DFT results

Task: estimate the r²SCAN+rVV10 result for the etch step *RuCl3 + *Cl → RuCl4(g) (the Ru is an adatom, and takes Cl from the terrace) on RuAl(110) with 6.0 Cl per nm² on its terrace (1.00 nm² cell) (remark: a structure isn't fully relaxed; its electronic state is in doubt; r2SCAN+rVV10's magnetism here may be an artefact; the open-shell product is less sure).
Answer: zero-point correction to the reaction energy (to the separated products) -0.04 eV

Q: What does r²SCAN+rVV10 give for the ligand transfer O* + PCl3 → O-PCl2* + Cl*, which hands Cl to a top Al atom (originally bonded to 3 O) on Al<sub>2</sub>O<sub>3</sub>(0001) (α phase, bare surface) (1.37 nm² supercell) (remark: other bonds change too)?
A: The zero-point correction to the reaction energy (from the separated reactants to the product) is 0.03 eV.

Q: What does r²SCAN+rVV10 give for the reaction B-N + HCl → B-Cl + H-N of one molecule with one B-N bond in threefold-coordinated (sp²) amorphous BN (local geometry of one bond selected for a low transition state: length 1.45 Å, B–N–B angles involving it 112° and 115°, 3 N nearest neighbours at the attacked B, 3 B at the leaving N) (remark: the glass is a bond-switching model; the molecule falls apart with next to no barrier; the attacked bond doesn't fully break)?
A: The zero-point correction to the reaction energy (from the free gas and the empty glass) is 0.18 eV.

Q: What does r²SCAN+rVV10 give for the etch step (*Ge)(*Si)SiCl2 + Cl(g) → (*Ge)SiCl3 + *Si• (Cl• breaking the Si-Si back bond; once the site has reacted with 1 Cl2) on 2×1-reconstructed Si<sub>0.5</sub>Ge<sub>0.5</sub>(100) surface, one Cl per dimer atom (1.22 nm² supercell) (remark: includes the strain of a crowded layer; one random arrangement of the alloy; the path was followed in a higher electronic state; without the halogen atom's spin-orbit coupling)?
A: The zero-point correction to the reaction energy (from the separated reactants to the product) is 0.04 eV.

Task: estimate the r²SCAN+rVV10 result for the ligand transfer F* + SiHCl(CH3)2 → Cl* + SiHF(CH3)2, which hands Cl to a top Ga atom (originally bonded to 3 N and 3 F) on GaN(0001) with three F for every four top Ga atoms (1.40 nm² supercell) (remark: other bonds change too; the polar slab has an unscreened field).
Answer: zero-point correction to the reaction energy (from the separated reactants to the separated products) 0.01 eV

Task: estimate the r²SCAN+rVV10 result for the reaction Bi (second layer) + Ge (top layer) → Bi (top layer) + Ge (second layer) (direct exchange between the top two layers; the two bonded atoms swap places directly, with no adatom or vacancy to help) on clean Ge(001)-(2×1) (2.56 nm² supercell).
Answer: zero-point correction to the reaction energy 0.01 eV

Q: What does r²SCAN+rVV10 give for the etch step (*C)Si(OH)3 + H2O(g) + H2O(g) → *CH + H2O(g) + Si(OH)4(g) (H2O breaking the last Si-C back bond, with a second H2O as the proton's relay; once the site has reacted with 2 H2O) on 4H-SiC(0001), with one H on each top Si atom (0.98 nm² cell) (remark: may include the relief of strain in an etched pit; on the hexagonally stacked one of this polytype's two terraces; other bonds change too)?
A: The zero-point correction to the reaction energy (from the separated reactants to the separated products) is 0.05 eV.

Q: What does r²SCAN+rVV10 give for the etch step *NH + HCl(g) → Cl (held as an anion, near the surface but with no covalent bond to it) + *NH-H (HCl splitting its H-Cl bond) on AlN(10-10), with one NH2 on each top Al and one H on each top N (0.93 nm² cell) (remark: other bonds change too)?
A: The zero-point correction to the reaction energy (from the separated reactants to the product) is 0.17 eV.